Calculated properties

GeSi7 [Amm2] was studied in GLLB-SC, where its calculated band gap equals 0.87 eV.

Within rVV10, trigonal Ge2S3Se [P3m1] (on the lattice of Sn2S3Se) is found to have a calculated band gap of 0.00 eV.

rhombohedral GeSb2S4 [R3m] (+0.5% uniaxial strain along [0001]) was studied in LAK, where its calculated band gap equals 0.44 eV.

Within HSE06, hexagonal SnZrS2Te2 [P-6m2] is found to have a calculated band gap of 0.00 eV.

Within r²SCAN, cubic Sr2HfPbO6 [Fm-3m] is found to have a calculated band gap of 3.19 eV.

Within HSE06@PBE, a sheet of Mo2S3Se is found to have a calculated band gap of 2.30 eV.

monoclinic Pb5Zr3Ti2O15 (PZT 60/40) [Cm] was studied in PBE0, where its calculated band gap equals 4.53 eV.

Within GGA-PBEsol, cubic K3W4O12 [Im-3m] (at 4 GPa) is found to have a calculated band gap of 0.00 eV.